CaLuTeSe (R3m, No. 160)
functional: PBEsol
lowest zone-center optical phonon frequency (negative if imaginary): 117.4 cm⁻¹
ab-plane electron-phonon resistivity at 300 K: 27.74 uOhm cm
phonon resistivity ρph parallel to c at T = 300 K: 45.97 uOhm cm
λe-ph: 0.382
mean free path of electrons at 300 K: 6.449 nm

Mg3NCl2I (Pm, No. 6)
functional: HSE06
heat of formation: -1.29 eV atom⁻¹

Ge3Sn (R3m, No. 160)
functional: PET-OMAD-S (machine-learned potential)
stiffness matrix element C44: 25.60 GPa
VRH Poisson's ratio: 0.278
empirical Vickers hardness estimate: 4.272 GPa
longitudinal sound velocity vl (polycrystalline): 4.116 km/s
transverse wave speed cT in a polycrystalline solid: 2.281 km/s
Debye temperature ΘD from the average sound velocity: 256.4 K

RaCaPd2O6 (P3m1, No. 156)
functional: PET-MAD-S 1.6 (machine-learned potential)
volume per atom: 14.5 Å3/atom

GeSi11C2 (R3m, No. 160)
functional: r²SCAN
mean density of states in a window of roughly ±0.4 eV centred on EF: 0.076 states/eV per atom

Ag2Ga2S3Te (C2, No. 5)
functional: HSE06
lowest zone-center optical phonon frequency (negative if imaginary): 33.87 cm⁻¹

CdZn3Se3Te (Cm), -1.5% uniaxial strain along [001]
functional: HSE06
maximum first-shell bond length around tellurium: 2.737 Å
average Poisson strain: 0.439 %

CsK4H5 (C2/m), -0.5% biaxial strain in the (001) plane
functional: LDA
computed energy band gap: 2.52 eV